Simulation summary

Task: estimate the ωB97X-D3(BJ) result for gaseous SnH2(OMe) (name: dihydrido(methoxo)tin).
Answer: Hirshfeld spin population on the methoxo ligand 0.11

Task: estimate the RPBE//rev-vdW-DF2 result for CH2NH on Ru(10-15) (remark: the same calculation in rev-vdW-DF2 missed its lab check).
Answer: adsorption energy (negative if bound) -1.63 eV and formation energy (against CH4(g), NH3(g) and H2(g)) 0.82 eV

Q: What does r2SCAN give for MgAuGa (P-62m) (r2SCAN structure)?
A: The mean Fermi velocity is 10.1 ×10⁵ m/s.

Task: estimate the r2SCAN+rVV10 result for the reaction P-O + H2O → P-OH + H-O of one molecule with one P-O bond in borophosphosilicate glass with three B and two P to 14 Si (modelled as Si28B6P4O75) (at one 1.57 Å bond picked for a low transition state, with the attacked P bonded to 4 O, and the leaving O to 1 P and 1 Si at an angle of 128° to the bond, in the product) (remark: the glass is a bond-switching model).
Answer: distance from the attacked P to the leaving O 3.06 Å, distance from the attacked P to the molecule's O 1.56 Å, distance from the molecule's O to the transferred H 4.14 Å and distance from the leaving O to the transferred H 0.96 Å